DFT results

According to DFT-PBE, Ag1 Ca1 P1 (space group P$\bar{6}$2m, #189) (uniaxial [0001] strain of +1.5%, laterally clamped) has an avg. NN distance r$_{NN}$ of 2.772 Å, a shortest bond length from P to its first coordination sphere of 2.689 Å and a distance from P to its farthest first-shell neighbor of 3.017 Å. At the DFT (r2SCAN) level, Ca1 Ge1 In1 (space group P$\bar{6}$2m, #189) (lattice fixed to that of CaCdGe) shows an avg. NN distance r$_{NN}$ of 2.858 Å and a ⟨d$_{NN}$⟩ (In site, 12-fold coordination) of 3.180 Å. At the DFT-PBE level, K1 La1 O6 Ti2 (space group Amm2, #38) (lattice fixed to that of KLaHf$_2$O$_6$) shows an avg. NN distance r$_{NN}$ of 2.044 Å and a ⟨d$_{NN}$⟩ (Ti site, 6-fold coordination) of 2.090 Å. At the DFT-PBE level, a sheet of HfPtZr2Te8 shows an avg. NN distance r$_{NN}$ of 2.829 Å, a separation of the outermost nuclei along the surface normal of 3.585 Å, an a of 7.881 Å, a b lattice parameter of 13.65 Å and a ⟨d$_{NN}$⟩ (Pt site, 6-fold coordination) of 2.784 Å.